At the r2SCAN ΔSCF level, a Ga atom (with a share of the trapped electrons; neighbours O at 1.82, 1.91 and 2.03 Å; nearest metal Zn at 2.49 Å; 2.35 Å from the defect) at an O vacancy (charge 0; the missing O was bonded to 2 Ga and 1 Zn; nearest metals Ga at 2.1 Å, Ga at 2.4 Å, Zn at 2.6 Å, In at 3.6 Å and In at 3.6 Å) in low-density a-InGaZnO4 (ρ = 4.75 g/cm³) (remark: not checked against measurements; a learned potential made the glass) shows a core-level Ga 2p binding-energy shift (relative to its element's mean in the defect-free film) of -0.04 eV.
According to PBEsol ΔSCF on r2SCAN geometries, the point defect Al_Ga in β-gallium(III) oxide (C2/m, No. 12) (charge 0, on the Ga site with 6 O at 1.94 to 2.07 Å, atom: Ga with 6 O at 1.93 to 2.09 Å, 3.0 Å from the defect) (remark: such values missed their lab check, which had only other elements) has a core-level Ga 2p binding-energy shift (relative to the same site in the perfect crystal) of 0.03 eV and a core-level Ga 2p binding-energy shift (relative to the mean over Ga's sites in the perfect crystal) of -0.04 eV.